We ran r2SCAN+rVV10 on N adsorbed on Si(111):F, one F per top Si atom (coverage 0.87 per nm²) (remark: an idealized termination) and found that its deformation energy of the surface is 3.52 eV, its interaction energy of the deformed adsorbate and surface is -7.85 eV, its nonlocal dispersion term of the adsorption energy is -0.11 eV, its zero-point energy change on adsorption is 0.12 eV and its highest harmonic wavenumber of the adsorbate is 923 cm-1.

We ran DFT (PBEsol) on the band of the symmetric N-C stretch of CH3 bonded to N (one mode per cell) at the reacting site after the step SiMe3(NMe2) → SiMe3* + NMe2* on bare Ge(100), with buckled dimers (p(2×2)) (1.3 nm² cell) (remark: not checked against measurements; the product may have lower forms) and found that its infrared intensity (per cell, field normal to the surface) is 12 km/mol.

We ran RPBE//r2SCAN+rVV10 on the reaction N2H4 → NHNH2* + H* (dissociative adsorption) on clean Pd(111) (1.05 nm² cell) (remark: not checked against measurements; its electronic state is in doubt) and found that its adsorption energy before reaction (negative if bound) is -0.25 eV and its reaction energy (from the separated reactants to the product) is -0.21 eV.

We ran transition-state theory with Eckart tunneling on ωB97M-V//ωB97X-D3(BJ) on the gas-phase conversion of Rh(CH3O)2F4 to Rh(CH3O)3F3 via protonolysis by CH3OH with release of HF (remark: this method missed its lab check on rates) and found that its log10 of the rate constant in cm³ molecule⁻¹ s⁻¹ (100 °C, high-pressure limit) is -17.9, its log10 of the rate constant in cm³ molecule⁻¹ s⁻¹ (200 °C, high-pressure limit) is -17.0, its log10 of the rate constant in cm³ molecule⁻¹ s⁻¹ (300 °C, high-pressure limit) is -16.4 and its log10 of the rate constant in cm³ molecule⁻¹ s⁻¹ (400 °C, high-pressure limit) is -16.0.